Simulation summary

DFT-HSE06 predicts that Si substituting for Ga in TaPt9Ga2 (P4/mmm) (1 in 8) (remark: doubtful: it includes the strain energy of another functional's geometry) has a substitution energy of 0.49 eV.
DFT-PBEsol predicts that Zn-site Fe (FeZn) (site 1 of 3) in ordered Hg0.4Zn0.6Se0.6Te0.4 (Cm, no. 8) (1 in 9) has a substitution energy of 1.65 eV.
DFT-PBEsol gives Nb2CrFe2Ru (C2/m, no. 12) a density of 9.362 g/cm³, a mean distance to the nearest neighbour of 2.507 Å, a lattice constant a of 8.140 Å, a lattice constant b of 4.847 Å, a lattice constant c of 4.816 Å and a β of the conventional cell of 122.7 °.
DFT-HSE06 gives P substituting for O (site 3 of 3) in CaTa4O11 (P6322) (1 in 22) a lattice constant a of 6.221 Å, a lattice constant c of 12.41 Å, a mean distance from the doped site to its 2 nearest neighbours of 2.527 Å and a change in volume per atom of 1.945 %.
DFT (LDA) gives a neutral Se vacancy (6-fold site) in Ca6ZrSe8 (Fm-3m) (30-atom cell) a computed widest gap near the Fermi level of 1.215 eV and a computed gap between filled and empty levels of 0.030 eV.
DFT-r2SCAN gives a neutral missing Rh atom (VRh) in Li2RhGa (F-43m, no. 216) (32-atom cell) a density of states within about 0.4 eV of the Fermi level of 0.326 states/eV per atom.
DFT-r2SCAN gives YCu2O4 (I41/a, no. 88) a volume of 10.9 Å³ per atom.
DFT-HSE06 gives ordered CdSe0.75Te0.25 (P-4m2, no. 115) a lattice constant a of 4.426 Å and a lattice constant c of 12.45 Å.